Calculated properties

We ran PBEsol ΔSCF on r2SCAN+rVV10 geometries on a surface Hf atom (bonded to 6 O, and to Cl of the adsorbate; 1.6 Å below the adsorbate-free surface's top heavy atom; one of 2 alike) beside intact adsorbed AlMeCl2 on hydroxylated monoclinic HfO2(-111) surface (2.3 terminal OH/nm², 2.3 bridging OH/nm²) (adsorbed at a surface density of 0.76 × 10¹⁴ per cm²) (remark: its lab check passed, but had no case like this; a bond of the surface opens; less sure for a transition metal in a compound) and found that its Hf 4f7/2 binding energy shift relative to the substrate peak is 0.15 eV.